First-principles data

Task: estimate the r2SCAN+U result for CoRhCl6 (C2, no. 5).
Answer: maximum atomic magnetic moment μ_max 2.60 Bohr magnetons, Js 0.13 T, unsigned degree of spin polarisation at EF 98 % and energy of the lowest non-ferromagnetic order relative to the ferromagnetic state -16 meV per magnetic atom

Q: What does r2SCAN meta-GGA give for Cs2AlTaO5 (P4/nmm)?
A: The mean atomic volume is 17.5 Å³/atom.

Q: What does the RPA on formation and cohesion (on PBEsol's orbitals) give for Ni3Si (P63/mmc, no. 194)?
A: The ACFDT-RPA formation energy is -0.34 eV atom⁻¹.
When Ni3Si (L12, Pm-3m) is measured, the formation enthalpy is -148.5 kJ/mol.

Task: estimate the r2SCAN meta-GGA result for Li2Cu3Al (R-3m).
Answer: mean atomic volume 14.0 Å³/atom

Task: estimate the r2SCAN meta-GGA result for BaMn4GeAs2 (P4/mmm, no. 123).
Answer: formation energy -0.67 eV atom⁻¹

Task: estimate the an independent-particle absorption spectrum (r2SCAN, shifted to HSE06's gap) result for La3Cu3Sb4 (I-43d) (gap: HSE06, wavelength: 589, thickness: 500).
Answer: calculated offset of the absorption edge above Eg 0.18 eV, variation of the optical absorption onset with polarisation 0.00 eV, α(589 nm) 59.42 per μm, theoretical maximum solar cell efficiency for a film 500 nm thick 14.6 %, optical constant n at 589 nm 4.61 and birefringence at 589 nm 0.000

Task: estimate the r2SCAN+rVV10 result for IrBrCl2 (C2/m, no. 12).
Answer: mean atomic volume 23.4 Å³/atom

Task: estimate the HSE06 hybrid DFT result for TlAgTe (P4/nmm, no. 129).
Answer: calculated smallest direct band-gap energy Eg,dir 1.57 eV

Task: estimate the r2SCAN meta-GGA result for Cs3SbO4 (I-43m).
Answer: density ρ 4.70 g/cm³, ΔE vs. competing phases 104 meV per atom and atomisation energy per atom 3.60 eV atom⁻¹

Q: What does r2SCAN meta-GGA give for CsLiAs2O6 (P1, no. 1)?
A: The formation energy is -1.66 eV atom⁻¹.

Q: What does r2SCAN meta-GGA give for minrecordite (CaZn(CO3)2)?
A: The formation energy is -2.00 eV atom⁻¹.

Task: estimate the r2SCAN+rVV10 result for Ga2SO2(SO4)2F2 (P1, no. 1).
Answer: shear modulus G 19.9 GPa and Young's modulus 50.1 GPa